Within r²SCAN, the (110) surface of HfFePtAl (space group F-43m) (6.6 Å film) (remark: doubtful) is found to have a N(E) within ~0.2 eV of E_F of 0.588 states/eV per atom.
Within MACE-MPA-0 (machine-learned potential), the P_Se defect (site 2 of 2) in Pb8SSe6Te (space group #65) (site fraction 1/12) is found to have a substitution energy of 1.85 eV.
Within r²SCAN, Sr2Pd5AuGa2 intermetallic (space group #99) is found to have a formation energy per atom of -0.66 eV atom⁻¹.
Within HSE06, HgSbTeI (space group #8) is found to have a calculated largest energy gap near the Fermi level of 1.271 eV and a calculated E_gap (HOMO-LUMO) of 1.271 eV.